Simulation summary

Formula	Space group	Case	Functional	Remark	Result
zinc-blende SiGe	F4̄3m, #216	V_Si-Hᵢ pair, an ordered alloy, in its lowest form at each charge	HSE06	not checked against measurements	change in formation energy at a hydrostatic volume change of -1.5% (charge 0) -63 meV; change in formation energy at a hydrostatic volume change of +1.5% (charge 0) 43 meV; change in formation energy at -2% biaxial strain in the (001) plane in the most favourable orientation (charge 0) -380 meV; change in formation energy at +2% biaxial strain in the (001) plane in the most favourable orientation (charge 0) -60 meV; change in formation energy at -1% strain under uniaxial stress along [110] in the most favourable orientation (charge 0) -160 meV; change in formation energy at +1% strain under uniaxial stress along [110] in the most favourable orientation (charge 0) -25 meV
α-alumina	R3̄c, #167	W_Al, in its lowest form at each charge	HSE06	the supercell may bias an open shell's anisotropy; not checked against measurements	change in formation energy at a hydrostatic volume change of -1.5% (charge +2, Fermi level at the valence band top) 230 meV; change in formation energy at a hydrostatic volume change of +1.5% (charge +2, Fermi level at the valence band top) -222 meV; change in formation energy at -2% biaxial strain in the (001) plane (charge +2, Fermi level at the valence band top) 576 meV; change in formation energy at +2% biaxial strain in the (001) plane (charge +2, Fermi level at the valence band top) -131 meV; change in formation energy at -1% strain under uniaxial stress along [100] in the most favourable orientation (charge +2, Fermi level at the valence band top) 76 meV; change in formation energy at +1% strain under uniaxial stress along [100] in the most favourable orientation (charge +2, Fermi level at the valence band top) -43 meV